DFT results

InGaZnO<sub>4</sub> quenched into the amorphous state at 270 K ps⁻¹, O atom (neighbours Zn at 1.96 Å (which has 4 O), Zn at 2.04 Å (4 O), In at 2.14 Å (5 O), In at 2.31 Å (4 O); 5.13 Å from the defect) at an O vacancy holding one H (charge 0; as H on metal; the missing O was bonded to 2 In and 1 Ga; nearest metals Ga at 1.7 Å, In at 2.3 Å, In at 3.3 Å, Ga at 3.5 Å and Zn at 3.7 Å); HSE06 on r2SCAN geometries (remark: not checked against measurements; a learned potential made the glass; this form is never the stable one in HSE06); ¹⁷O Fermi contact term: -85.0 MHz; principal ¹⁷O hyperfine coupling constant of smallest magnitude: -72.0 MHz; intermediate-magnitude ¹⁷O A-tensor principal component: -72.0 MHz; principal ¹⁷O hyperfine coupling constant of largest magnitude: -111 MHz